Simulation summary

formula; symmetry; case; functional; remark; result
pair of neutral Pd and W atoms in vacuum; -; pair potential normalized to the Coulomb repulsion of the bare nuclei, lowest electronic state obtained; scalar-relativistic r2SCAN; not checked against measurements; "screening function (0.9 Å apart) 0.00721; screening function (1 Å apart) 0.00482"
polar orthorhombic (Pca21) HfO2 with Al on 6.25% of the cation sites and compensating vacancies on 1.56% of the O sites; -; (111) film at +1% biaxial strain, one quasi-random Hf30Al2O63 cell; DFT (r2SCAN); not checked against measurements; "lattice constant a 5.274 Å; lattice constant b 5.021 Å; lattice constant c 5.055 Å"
bare (110) face of tungsten; -; "tetrakis(dimethylamido)hafnium adsorbed on a full inhibitor layer of hexafluoroacetylacetone (enol) (bound by Hhfac → C5HO2F6* + ½ H2; 2.0 per nm²), surface cell area 1.48 nm²"; transition-state theory on optB88-vdW//r2SCAN+rVV10; "not checked against measurements; with estimated vibrations"; "Arrhenius activation energy of molecular desorption (250 °C) 1.08 eV; log10 of the rate constant of molecular desorption in s⁻¹ (150 °C) 6.3; log10 of the rate constant of molecular desorption in s⁻¹ (250 °C) 8.7; log10 of the rate constant of molecular desorption in s⁻¹ (350 °C) 10.4"
gas-phase reaction Al(iPr-amd)I2 → Al(CH3)I2 + CH3CH(CH3)NC(CH3)NCHCH3; -; iPr-amd: N,N'-diisopropylacetamidinate; ωB97M(2)//PBE0-D3(BJ); "the same calculation in ωB97M-V missed its lab check on main-group barriers; the saddle lies below the separated products; a bond opens before this saddle, over an unknown barrier"; activation enthalpy at 298 K (one step) 267.9 kJ/mol
amorphous Al2O3 surface with an OH density of 7.2 nm⁻²; -; "reaction C2H5S2* + H* → ethanedithiol at a full inhibitor layer of 1,2-ethanedithiol (bound by ethanedithiol + OH* → C2H5S2* + H2O; 2.7 per nm²), surface cell area 1.11 nm²"; ωB97M-V//r2SCAN+rVV10; "r2SCAN+rVV10 missed its lab check on layers' densities and losses; one patch of a glass that a learned potential made; the reference surface relaxed to a lower form; the slab has a lower form"; "activation barrier 0.47 eV; reaction energy (to the adsorbed products) 0.09 eV; reaction energy (to the separated products) 1.26 eV; desorption energy of the gaseous product 1.17 eV"
reaction TiCp2* + H* → Ti(Cp)* + CpH* on Al-terminated Al3Ti(110); -; -; rev-vdW-DF2; "this method missed its lab check; a bond is so stretched that an adsorbate may be little more than its pieces; a lower path, on which other bonds change too, may exist; the barrier may be far too high, as the path may not begin at the reactant's lowest pose; the path may not begin at the reactant's pose; DFT didn't follow the whole path"; activation barrier from the separately adsorbed reactants 0.82 eV
CaCu4In; F-43m; -; DFT (PBEsol); not checked against measurements; squared Drude plasma energy 25.9 eV²
WSi2; I4/mmm; randomly placed C atoms on Si sites, 3.2 per 100 lattice sites, or 5% of the Si sites; DFT (PBEsol); many defects may have changed form on relaxing; "density 9.98 g/cm³; volume change from the perfect crystal with as many sites (uncertain by 0.5 points or more) -1.0 %"